First-principles data

At the LDA level, K2ZrF4Br2 in I4/mmm shows a θD from elastic constants of 152.5 K.

At the HSE06 level, InVO4 in Cmcm shows a θD from elastic constants of 437.6 K.

According to MACE-MPA-0 (machine-learned potential), AuFeClBr3 in P1, triclinic (remark: doubtful: it relaxed to a cell whose proportions differ from the given one's by over 8%) has a θD from elastic constants of 66.33 K.

At the PBEsol level, AgNa4Cl5 in Immm, orthorhombic shows a θD from elastic constants of 259.7 K.

According to PBEsol, KYS2 in R-3m, rhombohedral has a θD from elastic constants of 346.2 K.

At the PET-MAD-S 1.6 (machine-learned potential) level, B5N4As in Imm2, orthorhombic shows a θD from elastic constants of 1340 K.

According to PBEsol, Li2Ta2Se3S in P3m1 has a θD from elastic constants of 339.9 K.

According to r²SCAN, Na2CdSnSSe3 in Cm, monoclinic has a θD from elastic constants of 145.5 K.